Computed values

Stillinger-Weber (force field) predicts that CdHgZn6Te3Se5 (space group #8) has a bulk modulus K of 67 GPa. HSE12 predicts that Zn2CuAg (space group Imma) has a bulk modulus K of 96 GPa. PBEsol gives LaAu4Ag2 (space group #139) a bulk modulus K of 119 GPa. PET-OMat-S (machine-learned potential) predicts that AgCu (space group R-3m) has a bulk modulus K of 106 GPa. SevenNet-0 (machine-learned potential) predicts that Zr4AsS5 (space group #12) has a bulk modulus K of 53 GPa. PBEsol predicts that MoFe4 (space group #87) has a bulk modulus K of 231 GPa. MACE-MPA-0 (machine-learned potential) predicts that VMo2CrN4 (space group #156) has a bulk modulus K of 358 GPa. PBEsol predicts that Sc5Ru4Au (space group #123) has a bulk modulus K of 146 GPa. vdW-DF-C09 predicts that Ca2SCl2 (space group #166) has a bulk modulus K of 29 GPa. PBEsol gives TlHF2 (space group #140) a bulk modulus K of 32 GPa. HSE06 gives LaAl3S6 (space group #146) a bulk modulus K of 80 GPa. PET-OMAD-S (machine-learned potential) predicts that Hf3ZrPd4Ge4 (space group #8) has a bulk modulus K of 142 GPa.